| Formula | Case | Functional | Remark | NH center-of-mass kinetic energy along the surface normal at 73.3 fs [eV] | NH center-of-mass kinetic energy along the surface normal at 87.17 fs [eV] |
|---|---|---|---|---|---|
| amorphous Si₂N₂O terminated by 1.7 NH₂, 3.4 OH and 3.4 NH per nm² | recoil ejection of NH from the surface, one run with NH recoiling as a unit at an initial 10.66 eV along the outward normal, bound to the surface by 2 N–Si bonds, its N starting 1.94 Å below the uppermost atom, 1.18 nm² supercell at 0 K | r2SCAN molecular dynamics | a learned potential made the glass | 0.95 | 0.94 |